[rev-vdW-DF2] NH4F in P-43m: mass per unit volume = 1.75 g/cm³, energy relative to competing phases = 12 meV/atom; vs experimental value: NH4F (hexagonal, P63mc): density 1.009 g/cm³
[r2SCAN+D4] Cu2SO4 in P-421c: volume = 12.4 Å3/atom
[Boltzmann equation in PET-MAD, on a structure that the potential relaxed and DFT didn't] layered LiRhO2, temperature: 300: MLIP-BTE ⟨κ_lat⟩ at 300 K = 6.09 W/(m K), largest eigenvalue of the κl tensor at 300 K (MLIP + BTE) = 7.68 W/(m K), lattice contribution to the thermal conductivity at 300 K, minimized over direction (Boltzmann equation, ML interatomic potential) = 2.90 W/(m K), lattice thermal conductivity anisotropy ratio κ_max/κ_min at 300 K (BTE, machine-learned potential) = 2.65, isotopically pure mean κL at 300 K (MLIP, BTE) = 6.11 W/(m K), mean relative phonon linewidth at 300 K (BTE, machine-learning potential) = 6.8 %
[HSE06] RbSc5Te8 in C2/m: calculated Eg = 0.99 eV
[r2SCAN] LaRh3C in Pm-3m: net magnetic moment μ = 0.00 Bohr magnetons per atom
[r2SCAN] MgBeSe2 in I-42d: effective mass of electrons = 0.39 m_0
[r2SCAN+rVV10] Bi2Mn2Te5 in P-3m1: max. atomic moment = 4.44 μ_B, magnetisation μ0M = 0.00 T, energy by which FM order is favored over the best competing order = -17 meV per magnetic atom
[r2SCAN] Li5Hg3 in R-3m: hyperbolic bandwidth = 0.00 eV, CIELAB chroma C*ab = 0.00, lightness L* = 91, a* (+ red, − green) = 0.00, b* color value (+ yellow, − blue) = 0.00, minimum plasma energy over polarizations = 5.13 eV
[PBE] RuBe12 in I4/mmm: net magnetic moment μ = 0.00 Bohr magnetons per atom
[r2SCAN] Lu3ScPb2Te2 in R3m: volume = 28.3 Å3/atom
[Boltzmann equation in PET-MAD (on a structure that the potential relaxed and DFT didn't)] AcBO3 in P2_1/m, temperature: 300: phonon MFP at 50% of cumulative κL at 300 K from the Boltzmann transport equation with an MLIP = 15.1 nm
[r2SCAN] SnNbSe2 in P-6m2: majority-minus-minority spin polarisation of the current = 0.0 %, minimum plasma energy ħω_p over all directions = 1.96 eV, largest principal value of the plasma frequency tensor = 4.36 eV, ρ0λ = 27.6 10⁻¹⁶ Ω m², resistivity × electron MFP, best axis = 21.2 10⁻¹⁶ Ω m², highest ρλ among the transport axes = 71.2 10⁻¹⁶ Ω m²